At the r²SCAN level, Rh4Zn (No. 87) shows a worst-axis resistivity scaling figure of merit ρ0 × λ of 14.2 ×10⁻¹⁶ Ω m².
At the r²SCAN level, Ni2PtGe4 (R-3m) shows a worst-axis resistivity scaling figure of merit ρ0 × λ of 19.5 ×10⁻¹⁶ Ω m².